Simulation summary

Compound  Space group  Method  Result
orthorhombic Sc2PdS  Cmcm  r²SCAN  interband ε2 (3 eV) 9.6; interband ε2 (5 eV) 6.5
rhombohedral Sc8As3PS3  R-3m  r²SCAN  interband ε2 (0.5 eV) 43; interband ε2 (0.75 eV) 22; interband ε2 (1 eV) 19; interband ε2 (1.25 eV) 9.8; interband ε2 (1.5 eV) 7.5; interband ε2 (2 eV) 6.5
Ti4In3  P6/mmm  r²SCAN  interband ε2 (3 eV) 10; interband ε2 (5 eV) 16
orthorhombic CoRhIr  Imm2  r²SCAN  interband ε2 (0.5 eV) 152; interband ε2 (0.75 eV) 111; interband ε2 (1 eV) 73; interband ε2 (1.25 eV) 56; interband ε2 (1.5 eV) 48; interband ε2 (2 eV) 40
rhombohedral Zr5P2S4  R-3m  r2SCAN+rVV10  interband ε2 (3 eV) 6.9; interband ε2 (5 eV) 7.2
Zr6SiBi2  P-62m  r²SCAN  interband ε2 (0.5 eV) 27; interband ε2 (0.75 eV) 33; interband ε2 (1 eV) 34; interband ε2 (1.25 eV) 38; interband ε2 (1.5 eV) 31; interband ε2 (2 eV) 24
tetragonal Zr3Ru2Pt  P4/mmm  r²SCAN  interband ε2 (0.5 eV) 62; interband ε2 (0.75 eV) 46; interband ε2 (1 eV) 35; interband ε2 (1.25 eV) 29; interband ε2 (1.5 eV) 23; interband ε2 (2 eV) 16
ThCr2Si2-type BaZn2As2  -  r²SCAN  interband ε2 (0.5 eV) 0.19; interband ε2 (0.75 eV) 1.8; interband ε2 (1 eV) 1.7; interband ε2 (1.25 eV) 1.4; interband ε2 (1.5 eV) 1.3; interband ε2 (2 eV) 2.2
rhombohedral BaRh12P6  R-3m  r²SCAN  interband ε2 (0.5 eV) 55; interband ε2 (0.75 eV) 46; interband ε2 (1 eV) 25; interband ε2 (1.25 eV) 21; interband ε2 (1.5 eV) 17; interband ε2 (2 eV) 17
orthorhombic Ni2ZnP  Pnma  r²SCAN  interband ε2 (3 eV) 13; interband ε2 (5 eV) 8.9
orthorhombic LaMgPt  Pnma  r²SCAN  interband ε2 (0.5 eV) 75; interband ε2 (0.75 eV) 49; interband ε2 (1 eV) 47; interband ε2 (1.25 eV) 30; interband ε2 (1.5 eV) 18; interband ε2 (2 eV) 15
tetragonal Sc6NiRu  I4/mmm  r²SCAN  interband ε2 (0.5 eV) 63; interband ε2 (0.75 eV) 41; interband ε2 (1 eV) 32; interband ε2 (1.25 eV) 23; interband ε2 (1.5 eV) 17; interband ε2 (2 eV) 13
tetragonal Cu3Sn  I4/mmm  r²SCAN  interband ε2 (0.5 eV) 56; interband ε2 (0.75 eV) 34; interband ε2 (1 eV) 33; interband ε2 (1.25 eV) 27; interband ε2 (1.5 eV) 15; interband ε2 (2 eV) 11
tetragonal CaRuAs2  P4/nmm  r²SCAN  interband ε2 (3 eV) 10; interband ε2 (5 eV) 5.3
monoclinic IrPt3Si4  Pm  r²SCAN  interband ε2 (0.5 eV) 29; interband ε2 (0.75 eV) 8.2; interband ε2 (1 eV) 5.6; interband ε2 (1.25 eV) 6.4; interband ε2 (1.5 eV) 8.6; interband ε2 (2 eV) 12
rhombohedral Sc4RhPd2Ag  R-3m  r²SCAN  interband ε2 (0.5 eV) 80; interband ε2 (0.75 eV) 33; interband ε2 (1 eV) 26; interband ε2 (1.25 eV) 13; interband ε2 (1.5 eV) 8.2; interband ε2 (2 eV) 7.3